a-InGaZnO (In:Ga:Zn = 2:1:3), Zn atom (bonded to 5 O at 1.88 to 2.32 Å), defect-free, quenched sample 6 by LAK on r2SCAN geometries (remark: such values missed their lab check; a learned potential made the glass) → quadrupole coupling C_Q of ⁶⁷Zn -31.8 MHz
amorphous In-Zn mixed oxide with a molar In-to-Zn ratio of 1:2, Zn atom (bonded to 4 O; 2.63 Å from the defect) at interstitial H (charge +1; as a hydroxyl; nearest metals Zn at 2.5 Å, Zn at 2.6 Å, Zn at 2.6 Å, Zn at 2.7 Å and Zn at 2.9 Å) by LAK on r2SCAN geometries (remark: such values missed their lab check; a learned potential made the glass) → quadrupole coupling C_Q of ⁶⁷Zn 23.0 MHz
a-InGaZnO (In:Ga:Zn = 2:1:2), Zn atom (neighbours O at 1.91, 1.93 and 2.05 Å; H at 1.70 Å; nearest metal Zn at 2.52 Å; 1.7 Å from the defect) at an O vacancy holding one H (charge +1; as H on metal; the missing O was bonded to 1 In and 3 Zn; nearest metals Zn at 1.9 Å, Zn at 2.3 Å, Zn at 2.5 Å, In at 2.8 Å and Zn at 3.8 Å) by HSE06 on r2SCAN geometries (remark: such values missed their lab check; a learned potential made the glass; the sign means little, as η is near 1) → quadrupole coupling C_Q of ⁶⁷Zn -21.1 MHz, field-gradient asymmetry η 0.95
amorphous Ga-Zn mixed oxide with a molar Ga-to-Zn ratio of 2:1, Zn atom (bonded to 4 O; 3.66 Å from the defect) at an O vacancy holding one H (charge +1; as H on metal; the missing O was bonded to 2 Ga and 1 Zn; nearest metals Ga at 1.6 Å, Zn at 1.9 Å, Ga at 2.1 Å, Zn at 3.4 Å and Zn at 3.7 Å) by r²SCAN (remark: such values missed their lab check; a learned potential made the glass) → quadrupole coupling C_Q of ⁶⁷Zn 30.1 MHz, field-gradient asymmetry η 0.34
amorphous Ga-Zn mixed oxide with a molar Ga-to-Zn ratio of 1:2, Zn atom (bonded to 4 O at 1.94 to 2.04 Å), defect-free, quenched sample 5 by LAK on r2SCAN geometries (remark: such values missed their lab check; a learned potential made the glass; the sign means little, as η is near 1) → quadrupole coupling C_Q of ⁶⁷Zn 14.3 MHz
amorphous Ga-Zn mixed oxide with a molar Ga-to-Zn ratio of 1:5, Zn atom (bonded to 4 O; 3.09 Å from the defect) at an O vacancy (charge +2; the missing O was bonded to 4 Zn; nearest metals Zn at 1.6 Å, Zn at 1.9 Å, Zn at 2.2 Å, Zn at 2.5 Å and Zn at 3.1 Å) by LAK on r2SCAN geometries (remark: such values missed their lab check; a learned potential made the glass; includes a lasting rearrangement of the glass) → quadrupole coupling C_Q of ⁶⁷Zn 39.5 MHz
amorphous In-Zn mixed oxide with a molar In-to-Zn ratio of 1:1, Zn atom (bonded to 4 O at 1.91 to 2.01 Å), defect-free, quenched sample 5 by r2SCAN with semicore states (remark: such values missed their lab check; a learned potential made the glass; the sign means little, as η is near 1) → quadrupole coupling C_Q of ⁶⁷Zn 13.8 MHz
amorphous In-Zn mixed oxide with a molar In-to-Zn ratio of 1:3, Zn atom (bonded to 4 O; 3.64 Å from the defect) at interstitial H (charge +1; as a hydroxyl; nearest metals Zn at 2.3 Å, Zn at 2.5 Å, In at 2.6 Å, In at 2.9 Å and Zn at 2.9 Å) by r²SCAN (remark: such values missed their lab check; a learned potential made the glass; includes a lasting rearrangement of the glass) → quadrupole coupling C_Q of ⁶⁷Zn 16.9 MHz, field-gradient asymmetry η 0.73